compound & symmetry & case & theory & density of states within about 0.2 eV of the Fermi level [states/eV per atom] & energy relative to the unstrained cell [meV/atom] & uniaxial stress, positive in tension [GPa] \\
\hline
AlNbTiC & #187 & +1% [0001] uniaxial strain & PBEsol & 0.342 & 1.042 & 2.432 \\